compound, system, method, harmonic wavenumber [cm-1], "harmonic wavenumber (64-site cell, one k-point) [cm-1]", harmonic wavenumber (¹⁰B in place of ¹¹B at the defect's B) [cm-1]
c-silicon, "B–Sn defect pair (BSi–SnSi), charge -1, C3v symmetry, local vibrational mode: the highest of 2, 2-fold degenerate", r2SCAN, 649, 654, 674